TiMo2Ga2 in P4/mbm, (101) surface, 9.1 Å film | r2SCAN meta-GGA | average nearest-neighbor distance ⟨d_NN⟩ 2.550 Å | film thickness t from the outermost nuclear positions 7.978 Å | minimum interatomic distance 2.478 Å
Mg2CdS2Se in Cmc21, (010) surface, 10.7 Å film | HSE06 hybrid DFT | average nearest-neighbor distance ⟨d_NN⟩ 2.437 Å | film thickness t from the outermost nuclear positions 8.672 Å | minimum interatomic distance 2.324 Å